ωB97M-V/C-PCM//B3LYP-D4 gives the aqueous-phase F⁻ attack that cleaves the Si–N bond of the SiN_x model cluster Si(NH2)3-NHSi(NH2)3 (3 further explicit waters, etchant at 1 mol/L, associative path) (remark: this method missed its lab check; ωB97M-V's Si-N barriers are far below those from measured etch rates) an effective activation Gibbs energy at 25 °C (maximum rise above the lowest preceding minimum, reactants included) of 84.3 kJ/mol and a log10 of the reaction rate per bond in 1/s from the Eyring equation at 25 °C with 1 M etchant of -2.0.
PBE0-D3(BJ)/SMD//B3LYP-D4 predicts that rupture of the Ga–O linkage of Ga(OH)2(H2O)-OGa(OH)2(H2O) (a molecular model of Ga2O3) in water on attack by HO2⁻ (whose O–O linkage stays intact) (3 further explicit waters, etchant at 1 mol/L, an alternative to the lowest path found, a path on which the metal first binds the new group) (remark: this method missed its lab check; the metal has fewer neighbors than in many solids, so may react far more easily than its film; the metal may hold too few waters; ωB97M-V's barriers on metals are below measured ones; forms with a further bridge, which can be much lower, were left out) has an effective activation Gibbs energy at 25 °C (maximum rise above the lowest preceding minimum, reactants included) of 48.9 kJ/mol.